When the gas-phase oxidative addition Rh(hfac)(CO)<sub>2</sub> + CH<sub>3</sub>CH<sub>2</sub>I → Rh(C<sub>2</sub>H<sub>5</sub>)(hfac)I(CO)<sub>2</sub>, hfac = 1,1,1,5,5,5-hexafluoropentane-2,4-dionate (hfac: hexafluoroacetylacetonate) is calculated with ωB97X-D3(BJ), the C-I distance (broken bond, in the product) is 3.33 Å, the C-I Mayer bond order (broken bond, in the product) is 0.00, the Rh-C distance (new bond in the product) is 2.09 Å, the Rh-C Mayer bond order (new bond in the product) is 0.96, the Rh-I distance (new bond in the product) is 2.60 Å and the Rh-I Mayer bond order (new bond in the product) is 0.96.
We ran ωB97X-D3(BJ) on the transition state of the gas-phase oxidative addition Ru(Me-amd)2(CO) + CH3CH2I → Ru(Me-amd)2(C2H5)I(CO) (singlet path; Me-amd: N,N'-dimethylacetamidinate) and found that its C-I distance (breaking bond) is 2.50 Å, its C-I Mayer bond order (breaking bond) is 0.57, its Ru-C distance (forming bond) is 2.54 Å, its Ru-C Mayer bond order (forming bond) is 0.40, its Ru-I distance (forming bond) is 2.73 Å and its Ru-I Mayer bond order (forming bond) is 0.69.